According to r2SCAN meta-GGA, tetragonal YMo2Al4 [I4/mmm] has a reflectance at 450 nm of 46 %, a reflectance at 550 nm of 46 %, a reflectance at 633 nm of 53 % and a reflectance at 650 nm of 54 %.
At the r2SCAN meta-GGA level, hexagonal YAuSi [P-6m2] shows a reflectance at 450 nm of 24 %, a reflectance at 550 nm of 46 %, a reflectance at 633 nm of 56 % and a reflectance at 650 nm of 57 %.
According to r2SCAN meta-GGA, rhombohedral ordered ScMg1.5Zn1.5 [R3m] has a reflectance at 450 nm of 50 %, a reflectance at 550 nm of 52 %, a reflectance at 633 nm of 52 % and a reflectance at 650 nm of 52 %.
At the r2SCAN meta-GGA level, triclinic Au6GaGe [P-1] shows a reflectance at 450 nm of 70 %, a reflectance at 550 nm of 75 %, a reflectance at 633 nm of 76 % and a reflectance at 650 nm of 76 %.